Computed values

Crystal & Space group & Functional & Remark & Computed min. direct gap [eV] & lab value \\
\hline
silicon carbide & C2/m & PBEsol & doubtful: the gap is so narrow that the bands may be crossed or inverted & 0.975 & SiC (3C, F-43m): smallest direct gap 6.0 eV (298 K) \\